Computed values

We ran MS2 on MoBr₂Cl₂ (space group C2/m) (remark: doubtful: it includes the strain energy of another functional's geometry) and found that its mixing enthalpy with respect to C2/m MoBr₄ and C2/m MoCl₄ is -10.49 meV atom⁻¹.